First-principles data

We ran DFT-PBEsol on Ba₂Fe₁₃O₂₂ (Cmce) and found that its electronic DOS in a window of about ±0.4 eV centered on the Fermi energy is 0.696 states/eV per atom, its degree of spin polarisation around EF is -78.71 % and its maximum site-projected spin moment is 3.426 Bohr magnetons.
We ran r²SCAN+rVV10 on PbLaFeSnO₆ (Pc) (remark: not the ground state) and found that its volume per atom is 12.8 Å^3/atom.